{"formula": "α-cristobalite SiO2(101) with 4.9 single silanols per nm²", "case": "reaction O-InMe2* + H → O-InMe* + CH4 (ligand's removal by a hydrogen atom; following O-H* + InMe3 → O-InMe2* + CH4; the grafted In is bonded to one O and one OH of the surface), 1.63 nm² cell", "xc": "HSE06-D3(BJ)//r2SCAN+rVV10 with a CCSD(T) cluster correction", "remark": "not checked against measurements; a lower path may exist; an electron probably moves, or a bond changes, on adsorption; the surface has already gained unpaired spins", "activation energy, taken as the largest minimum-to-saddle rise [eV]": 0.22}
{"formula": "Al3Ti", "sg": "I4/mmm", "case": "cadmium diffusion via vacancies, substituting for Al, as a complex with a vacant Al site", "xc": "r2SCAN", "q_Bader(Cd) at the transition state [e]": -1.00, "magnetic moment of Cd at the transition state [μB]": 0, "relaxation volume ΔV_rel at the transition state [Å3]": 4.3, "shortest Cd-Al interatomic distance at the saddle point [Å]": 2.72, "shortest Cd-Ti interatomic distance at the saddle point [Å]": 2.88}
{"formula": "melt-quenched amorphous InGaZnO4 (quench rate 270 K/ps)", "case": "O atom (bonded to 1 In, 1 Ga and 1 Zn; 3.08 Å from the defect) at interstitial H (charge +1; as a hydroxyl; nearest metals Zn at 2.3 Å, Zn at 2.5 Å, Ga at 2.7 Å, Ga at 3.0 Å and In at 3.0 Å)", "xc": "HSE06 on r2SCAN geometries", "remark": "such values missed their lab check; a learned potential made the glass", "¹⁷O quadrupole coupling C_Q (eQV_zz/h) [MHz]": 4.57}
{"formula": "β-N4Si3", "case": "silicon–magnesium defect pair (Si(N)–Mg(Si)), N sublattice position coordinated by 3 Si atoms, mean separation 1.74 Å, total spin magnetization 0 μB (charge state -1), 1 μB (charge state -2), metastable state of the -1 defect", "xc": "HSE06", "remark": "such values missed their lab check", "PL band width W(0 K) for hole capture by the -2 state [eV]": 0.48}
{"formula": "single Ir impurity atom in a borosilicate glass of composition four B to 15 Si", "case": "energetically preferred site of each cell, arithmetic mean over cells", "xc": "PBEsol on r2SCAN geometries", "remark": "not checked against measurements; the glass is a bond-switching model; inside a band", "(+3/+2) level relative to the valence band maximum [eV]": -0.60}
{"formula": "reaction Ru(C6H6)(chd)* + O* → Ru(cyclo[CH2CHCHCHCHCH])(C6H6)* + OH* on Ru(0001)", "case": "chd: 1,3-cyclohexadiene", "xc": "harmonic transition-state theory on RPBE//rev-vdW-DF2", "remark": "an adsorbate's ring lies on the surface, and has nearly left its metal", "log10 of the reverse rate constant in s⁻¹ at 300 °C, per site at unit coverages": -4.6}
{"formula": "otherwise passivated Si(001)-(2×1):H surface", "case": "reaction In(CH3)3(g) → In(CH3)2* + CH3* (dissociative adsorption) at the two atoms of one dimer (bare Si and bare Si), 2.36 nm² supercell", "xc": "RPBE//r2SCAN+rVV10", "remark": "not checked against measurements", "reactant Ead (negative for exothermic adsorption) [eV]": 0.06, "energy change on forming the product from the separated reactants [eV]": -2.31}
{"formula": "h-BN", "sg": "P63/mmc", "case": "Al on B's site, at the measured lattice, charge -1, spin 1/2, about Cs symmetry, nucleus: B with 3 N at 1.49 to 1.50 Å, with the most spin", "xc": "PBEsol on HSE06 geometries", "remark": "this charge is never the stable one", "a_iso(¹¹B) [MHz]": 42.6, "¹¹B anisotropic hyperfine constant b (A∥ = a + 2b) [MHz]": 18.9, "nuclear quadrupole coupling constant of ¹¹B [MHz]": 1.33, "N↑ − N↓ in the atom's Voronoi cell [electrons]": 0.299}
{"formula": "F-terminated m-HfO2(-111) (18.3 F nm⁻²)", "case": "ligand transfer F* + NbCl5 → Cl* + NbFCl4, which hands Cl to a top Hf atom (originally bonded to 5 F and 3 O), 1.31 nm² surface cell", "xc": "ωB97M-V//r2SCAN+rVV10", "remark": "not checked against measurements; the starting site has a lower form; the surface is metastable, as it has a lower form", "energy of the lowest-energy bound state located relative to the separated reactants [eV]": -1.30}
{"formula": "amorphous Al2O3 on amorphous SiO2", "case": "Si atom (bonded to 3 O at 1.62 to 1.63 Å and 1 Si at 2.44 Å; 1.2 Å from the defect's centre; 5.6 Å into the amorphous SiO2 from the interface) at an O vacancy (charge 0; 4.8 Å into the amorphous SiO2 from the interface) in a stack", "xc": "HSE06 ΔSCF", "remark": "atoms' shifts narrowly missed their lab check; one small model of the interface; the frozen core made Si's shifts 12% too large in test molecules", "defect-induced shift in the Si 2p binding energy of the same atom [eV]": -0.55}
{"formula": "substitutional Sn on Ti sites at the (131) twin boundary of C54-TiSi2", "case": "Ti-site substitution at a distance of 0.4 Å from the boundary plane, 0.73 nm² per solute atom, lattice parameters ordered a < b < c", "xc": "r2SCAN", "remark": "not checked against measurements", "E_seg relative to a substitutional site in bulk TiSi2 (negative if bound) [eV]": -0.18}
{"formula": "hydroxylated α-Al2O3(0001), with 15.3 bridging OH per nm²", "case": "band of the bend of CH bonded to two C (the 6th highest in wavenumber of 9 such; one mode per cell) at the reacting site after the step O-H* + SiPh(OMe)3 → O-SiPh(OMe)2* + MeOH, 1.4 nm² cell", "xc": "PBEsol", "remark": "not checked against measurements; the product may have lower forms", "IR intensity per cell from the dynamic dipole normal to the surface [km/mol]": 0.5}
{"formula": "indium gallium oxide (amorphous, 2 In per 1 Ga)", "case": "H atom (of a hydroxyl; nearest O at 0.987 and 1.86 Å; its O has Ga at 1.90 Å (which has 5 O), In at 2.08 Å (5 O)) at interstitial H (charge +1; as a hydroxyl; nearest metals Ga at 2.5 Å, In at 2.7 Å, In at 2.8 Å, Ga at 3.1 Å and In at 3.1 Å)", "xc": "HSE06 on r2SCAN geometries", "remark": "such values missed their lab check, which had only other elements; a learned potential made the glass; includes a lasting rearrangement of the glass", "²H C_Q [MHz]": 0.229, "ηQ": 0.09}
{"formula": "bulk NiF2 crystal", "sg": "P42/mnm", "case": "etch reaction NiF2(s) + pyridine(g) → NiF2(py)(g) (py = pyridine)", "xc": "r2SCAN+rVV10", "overall reaction energy, normalized per atom removed [eV]": 1.99}
{"formula": "Ga atom inserted into amorphous MoN", "case": "inserted into the largest voids, then relaxed, average over sites", "xc": "PBEsol on r2SCAN geometries", "remark": "the same calculation in r2SCAN missed its lab check; a learned potential made the glass; single hops understate the barrier to diffusion", "min Em (single hop) [eV]": 1.73, "E_sol at the TS of the minimum-barrier hop (vs. bulk Ga) [eV]": 1.89}
{"formula": "HF + H3PO4 attack on the B-O bond of the borosilicate glass cluster BF2-OSi(OH)3, aqueous phase", "case": "3 more waters included explicitly, 1 mol dm⁻³ etchant with its components already associated, proceeds associatively", "xc": "r2SCAN-D4/SMD//B3LYP-D4", "remark": "this method missed its lab check", "Gibbs free energy of association of the separated reactants into the reactant complex at 25 °C [kJ/mol]": 5.1, "free-energy difference at 25 °C (first intermediate, an adduct, minus separated reactants) [kJ/mol]": -50.6, "free energy of intermediate 2 (an adduct) with respect to the isolated reactants at 25 °C [kJ/mol]": -35.2, "free energy of the product complex with respect to the isolated reactants at 25 °C [kJ/mol]": -40.4}
{"formula": "S substituting for Co at the Σ5 (310)[001] symmetric tilt grain boundary in fluorite CoSi2", "case": "substituting for Co 1.3 Å from the boundary plane, one solute atom per 0.89 nm²", "xc": "r2SCAN", "remark": "not checked against measurements; a lower, rearranged form isn't counted", "E_seg relative to a substitutional site in bulk CoSi2 (negative if bound) [eV]": -0.23}
{"formula": "CdTe", "sg": "F-43m", "case": "Na_i at the Te-terminated core of the 30° Shockley partial, Burgers vector 1/6⟨112⟩, line direction ⟨110⟩, glide plane (111), lowest-energy core found, one defect per 18.5 Å of line", "xc": "r2SCAN", "Na nearest-neighbour distance at the dislocation core (q = +1) [Å]": 3.09, "Löwdin Q(Na), core site, charge state +1 [e]": 0.60, "lowest-energy site to core center distance (q = +1) [Å]": 3.1, "Voronoi excess volume, before segregation, of its most favourable core site at charge +1 [%]": 1.4}
{"formula": "a-In–Ga–Zn–O with cation ratio In:Ga:Zn = 2:1:3", "case": "O atom (bonded to 2 In, 1 Ga and 1 Zn; 3.01 Å from the defect) at an O vacancy (charge +2; the missing O was bonded to 2 In and 2 Zn; nearest metals Zn at 2.1 Å, In at 2.3 Å, In at 2.3 Å, Zn at 2.4 Å and Zn at 3.5 Å)", "xc": "r2SCAN", "remark": "such values missed their lab check; a learned potential made the glass", "¹⁷O quadrupole coupling C_Q (eQV_zz/h) [MHz]": -3.22, "ηQ": 0.51}
{"formula": "unsupported 5-cation-layer (111) slab cleaved from ferroelectric o-ZrO2 (Pca21)", "case": "polar axis along c, 4 H2O adsorbed on each surface per 46 Å² cell", "xc": "r2SCAN+rVV10", "remark": "not checked against measurements; some molecules are loosely bound and turn easily; sensitive to the arrangement of H", "E_vac at the face with positive polarisation charge referenced to E_vac at the face with negative polarisation charge [eV]": -1.24, "ionisation energy minus that of the adsorbate-free film (taken from the bulk valence band edge, mean of both sides) [eV]": -1.63}
{"formula": "Ga vacancy near the interface of SiO2 on polar Al0.25Ga0.75N", "case": "distance into Al0.25Ga0.75N from interface 1 of 5.8 Å, interface 1 being the metal-polar (0001) face of Al0.25Ga0.75N against SiO2, neighbours 4 N", "xc": "HSE06", "remark": "one site in one model; the defect moves or rebonds away from this site; not converged with the cell's size; an unsure charge correction; this method missed its lab check", "ε(+3/+2) − E_VBM, a-SiO2 [eV]": 1.75, "thermodynamic transition level (+3/+2), energy below the conduction band minimum of amorphous SiO2 [eV]": 5.72}
{"formula": "intermediate in the aqueous cleavage of the Si-O bond of SiF-O at a corner of the cube Si8O12, whose other corners bear H (a cluster model of SiO2) by water (helped by H3PO4)", "case": "3 further explicit waters, etchant at 1 mol/L, associative path; at this point: adduct", "xc": "ωB97M-V/SMD//B3LYP-D4", "Wiberg bond index of the Si–O bond to the leaving group": 0.50, "IAO partial charge of the central Si [e]": 1.90, "partial charge on the leaving oxygen from intrinsic atomic orbital analysis [e]": -1.00}
{"formula": "HfZrO4", "sg": "Pc", "case": "C on O's site next to Sc on Hf's site, polar orthorhombic phase, Hf and Zr in alternate (001) planes, charge 0, spin 1/2, on the O site with 2 Hf and 1 Zr at a mean 2.11 Å, about C1 symmetry, nucleus: O with 2 Hf at 2.13 to 2.18 Å and 2 Zr at 2.16 to 2.28 Å, 4.39 Å from the atom with the most spin", "xc": "HSE06", "remark": "this charge is never the stable one", "p-projected spin magnetization within the atom's PAW sphere [electrons]": 0.015}
{"formula": "Y-doped antipolar orthorhombic Pbca HfO2 with 12.5% Y on the cation sites and 3.12% charge-compensating O vacancies on the O sites", "case": "epitaxially strained to the (001) plane of the polar phase at +2% biaxial strain, in its own lowest-energy orientation, single Hf28Y4O62 SQS", "xc": "HSE06 on r2SCAN+rVV10 geometries", "remark": "not checked against measurements", "calculated bandgap (counting any defect levels) [eV]": 5.5}